DFT results

MnS [P63/mmc], +2.25% shear strain between [1-100] and [0001]; PBEsol (remark: doubtful: it includes the strain energy of another functional's geometry); strain energy 0.423 meV per atom